DFT results

Task: estimate the ωB97M-V//ωB97X-D3(BJ) result for the gas-phase dissociative ionization e⁻ + MoO(Me-amd)2 → Mo(Me-amd)2 + O⁺ + 2 e⁻ (Me-amd: N,N'-dimethylacetamidinato) (remark: not checked against measurements).
Answer: thermochemical threshold at 0 K 20.74 eV

Q: What does HSE give for H_i in amorphous InGaZnO4 generated with a cooling rate of 3 K/ps (remark: a learned potential made the glass; not checked against measurements; the RPA puts such levels lower in energy)?
A: The standard deviation σ of the site-resolved (+1/-1) charge-state transition levels (hydride centers only at charge -1) is 0.15 eV.

Task: estimate the HSE result for Ge on Hf's site in HfZrO4 (space group Cmmm) (remark: a further charge may be stable).
Answer: lowest thermodynamically stable charge state -2 e

Task: estimate the binary-encounter-Bethe (BEB) theory on Hartree-Fock orbitals with an ωB97M-V threshold result for gaseous Y(EtCp) (name: (ethylcyclopentadienyl)yttrium) (remark: not checked against measurements; Hartree-Fock's electronic state may differ from DFT's; a ground state's spin is unsure).
Answer: Maxwellian EII rate coefficient at kT_e = 2 eV 5.9e-15 m³/s, Maxwellian EII rate coefficient at kT_e = 3 eV 2.1e-14 m³/s, Maxwellian EII rate coefficient at kT_e = 5 eV 6.8e-14 m³/s and Maxwellian EII rate coefficient at kT_e = 10 eV 2.2e-13 m³/s

Task: estimate the HSE06 on r²SCAN geometries result for the recoil ejection of AlF from the surface of fluorinated α-Al2O3(1-102), with 8.2 terminal F and 8.2 bridging F per nm² (kick along the outward normal to the group AlF as a whole with ligands that it shared with its neighbours, which has 5 Al-O and 2 F-Al bonds to the surface and whose Al lies 3.19 Å below the highest atom, 1.22 nm² cell at 0 K) (remark: not checked against measurements).
Answer: energy cost of removing a neutral AlF group with both fragment and surface held rigid 14.97 eV

Q: What does LDA give for a parallel bilayer of SnS2 on GaS sliding from AbbA BcA to AbbA CaB stacking (sites lettered from the bottom, anions in capitals, strained to a common lattice) (remark: not checked against measurements)?
A: The unit cell length a is 3.572 Å, the Δ(V_vac,top − V_vac,bottom) is 67.9 mV, the switchable 2D polarization (half the absolute change in out-of-plane dipole moment per unit area) is 0.300 pC/m, the sliding barrier (out of AbbA BcA stacking) is 17.30 meV per unit cell, the sliding barrier per area (out of AbbA BcA stacking) is 1.566 meV/Å² and the sliding barrier (out of AbbA CaB stacking) is 11.57 meV per unit cell.

Task: estimate the rev-vdW-DF2//r²SCAN+rVV10 result for the reaction [C4H9S]* + MoO2Br2 → Br* + [C4H9S]MoO2Br at a full inhibitor layer of butanethiol (bound by BuSH → C4H9S* + ½ H2; 5.6 per nm²) on clean TiN(100) (1.78 nm² cell) (remark: not checked against measurements; from a constrained structure, not a true saddle; the reference layer relaxed to a lower form; the top may be a constrained point on the way into the layer).
Answer: TS energy relative to separated reactants 1.70 eV

Q: What does rev-vdW-DF2 give for an adlayer of acac on Co/Si-terminated CoSi2(110) (1.21 nm² cell, acac: acetylacetonate) (remark: the surface itself rearranges)?
A: The WF at 4.1 per nm² is 3.98 eV and the Bader net charge per adsorbed species (mean) at 4.1/nm² is -0.89 e.